Computed values

compound, symmetry, system, functional, remark, result
VPtGa, No. 189, -, DFT-r2SCAN, doubtful, density 12.03 g/cm3; a-axis lattice constant 7.383 angstrom; lattice parameter c 2.769 angstrom; Pt-site bond length averaged over the 11 nearest neighbours 2.686 angstrom
GdCuMnGe2, No. 119, -1.2% biaxial strain in the (100) plane, PBEsol+U, -, theoretical band gap 0.0 eV
Ca2Pd3In, No. 166, -, rVV10, -, volume per atom 21 Å³ per atom
RbYO2, No. 166, -, DFT-PBEsol, -, volume per atom 17 Å³ per atom
In3Ga2As2P3, R3m, -, DFT-PBEsol, doubtful, lattice thermal conductivity in the c direction at 300 K 11.39 W/mK
HfV2In4, I4/mmm, -, DFT-HSE06, -, volume per atom 19 Å³ per atom
SrPtGe3, I4mm, -, DFT-HSE06, -, volume per atom 21 Å³ per atom
TaIrRhAl, No. 119, -, DFT-r2SCAN, -, E_f -0.8 eV per atom
two-layer pseudowollastonite (CaSiO3), C2/c, +1% biaxial strain in the (001) plane, DFT-r2SCAN, -, theoretical direct band gap 5.474 eV
Li2TlAsBr6, R-3, -, GAM, -, E_f -1.0 eV per atom
Ta2NbIrNi2, I4mm, -, optB88-vdW, doubtful: it includes the strain energy of another functional's geometry, ΔE_mix vs. P4/mmm Nb3IrNi2 and P4/mmm Ta3IrNi2 -2.247 meV per atom
Rb2CdF2I2, No. 139, -, DFT-PBEsol, -, "elastic modulus C33 20.88 GPa; elastic modulus C44 3.90 GPa; Poisson's ratio (Voigt–Reuss–Hill average) 0.281; polycrystalline longitudinal elastic wave velocity vl 2.435 km s⁻¹; speed of sound (shear waves, polycrystal) 1.345 km s⁻¹; Debye temperature (elastic) 147.0 K"